DFT results

[r2SCAN+rVV10] rhombohedral Ce₃NpS₈Tl₃ in R3̄m: opposite-spin valence band edge below the VBM = 0.09 eV, opposite-spin conduction band edge above the CBM = 0.62 eV
[DFT (r2SCAN)] Rh13Ir3 in Amm2: number of electrons in occupied 4d states per Rh atom = 8.1, band center ε_4d − EF of occupied Rh states = -3.26 eV, number of electrons in occupied 5d states per Ir atom = 7.8, band center ε_5d − EF of occupied Ir states = -3.94 eV
[DFT (r2SCAN)] monoclinic AgCrO₄ in P2₁/c: spacing between the uppermost valence band and the next one of like spin = 0.00 eV
[DFT (r2SCAN)] trigonal AgAlF₆Mg in P3̄1c: average Bader charge of Ag = 0.84 e, average Bader charge of Mg = 1.79 e, average Bader charge of Al = 2.63 e, average Bader charge of F = -0.88 e